Simulation summary

crystal; space group; theory; result
tetragonal silver zinc diphosphate; P42/mnm, #136; r²SCAN; "nearest neighbours (P–O) 1.51 Å; nearest neighbours (Zn–O) 1.94 Å; nearest neighbours (Ag–O) 2.37 Å"
Sc2PdAl; P4/mmm; r²SCAN; volume 19 Å³ per atom
triclinic KCoCrF6; P-1, #2; r2SCAN+U; calculated band gap 3.0 eV
Ca2ScZn3; Cmmm; r²SCAN; "permittivity at 633 nm (ε1) -3.2; permittivity at 633 nm (ε2) 11"